Task: estimate the r²SCAN+rVV10 result for magnesium at an interstitial site in monoclinic BiSbTe<sub>3</sub> (P2/m) (atomically ordered alloy).
Answer: r<sub>min</sub>(Mg–Te), charge state q = +2 2.91 angstrom